Calculated properties

CaLaAlO$_{4}$ [I4mm, No. 107] | r²SCAN | band gap pressure coefficient -2.1 meV/GPa | theoretical band-gap deformation potential dE_g/d ln V 0.35 eV | theoretical change in the smallest direct energy gap per unit volumetric strain 0.34 eV | K 169 GPa
RuMo$_{2}$Te$_{4}$ [P$\bar{1}$, No. 2] | r²SCAN+rVV10 | second-order elastic constant C$_{11}$ 120 GPa | second-order elastic constant C$_{12}$ 11.3 GPa | second-order elastic constant C$_{13}$ 9.5 GPa | second-order elastic constant C$_{22}$ 121 GPa | second-order elastic constant C$_{23}$ 8.1 GPa | second-order elastic constant C$_{33}$ 125 GPa
LaPmBr$_{5}$ [P2$_{1}$/m, No. 11] | r²SCAN+rVV10 | electron effective mass 2.40 m0
Ba$_{5}$Sn$_{2}$Bi$_{5}$ [C2/m, No. 12] | r²SCAN+rVV10 | product of resistivity and electron mean free path along the least favourable axis 204 ×10⁻¹⁶ Ω m²
Be$_{2}$BrCl$_{3}$ [Cm, No. 8] | r²SCAN+rVV10 | mean Bader charge on beryllium atoms 1.72 e | mean Bader charge on bromine atoms -0.82 e | mean Bader charge on chlorine atoms -0.87 e
LiNbIrAl [F$\bar{4}$3m, No. 216] | r²SCAN+SOC | E$_{g}$ (r2SCAN+SOC) 0.26 eV
SrPdPtGa2 [P4/nmm] | r²SCAN | σ$_{abs}$/V for a small spherical nanoparticle in water at λ = 400–700 nm 29 μm²/μm³ | σ$_{abs}$/V for a small spherical nanoparticle in water at λ = 700–1350 nm 5.1 μm²/μm³
Ca$_{2}$Ag$_{17}$ [R$\bar{3}$m, No. 166] | r²SCAN | avg. Bader vol. (Ca) 15.6 Å³ | avg. Bader vol. (Ag) 20.0 Å³